At the r2SCAN level, AgCd (P-62m) shows a magnetic moment per atom of 0.00 μB/atom.

According to PBE, TiCl3 (R32) has a ρ of 2.56 g/cm³ and a cohesive energy of the solid of 4.00 eV per atom. In the lab, TiCl3 (phase not stated) shows a cohesive energy of 3.93 eV per atom (heats of formation). In the lab, TiCl3 (α, R-3) shows a density of 2.66 g/cm³ (293 K, pycnometry).

At the PBE level, Fe3MnB4 (No. 26) shows a volume per atom of 8.1 Å^3/atom.

According to PBE, SnLa3N (No. 221) has a ρ of 6.82 g/cm³, a cohesive energy of the solid of 5.22 eV per atom and a DOS at EF of 0.67 per eV per atom.

According to r2SCAN, UCo2P2 (I4/mmm) has a maximum local moment m_max of 2.16 μ_B, a Js of 0.35 T, an unsigned degree of spin polarisation at EF of 18 % and an E(lowest non-FM order) − E(FM) of -28.4 meV per magnetic atom.

At the r2SCAN level, Bi2Pm4O9 (No. 8) shows a volume per atom of 17.1 Å^3/atom.

At the r²SCAN+U+rVV10 level, MnTlCl3 (No. 62) shows a volume per atom of 24.7 Å^3/atom.

At the PBEsol+U+V (U and V by linear response) level, CrVO(PO4) (C2/c) (element: Cr) shows a largest atomic magnetic moment from PBEsol+U+V of 2.46 μ_B.